According to LAK ΔSCF on r2SCAN geometries, an In atom (with a share of the trapped electrons; neighbours O at 2.06, 2.33, 2.33 and 2.45 Å; nearest metal Zn at 2.68 Å; 4.58 Å from the defect) at interstitial H (charge -1; as a hydroxyl; nearest metals Zn at 2.1 Å, Ga at 2.4 Å, In at 2.5 Å, Zn at 2.6 Å and Zn at 2.7 Å) in InGaZnO4 (amorphous) (remark: not checked against measurements; a learned potential made the glass; metals trap two of the electrons, and in HSE06 such forms are almost never as stable as charge +1; includes a lasting rearrangement of the glass; without the cell's charged background, about 0.2 eV higher per unit of positive charge) has an In 3d core-level binding energy shift relative to the In average in the defect-free film of -0.43 eV.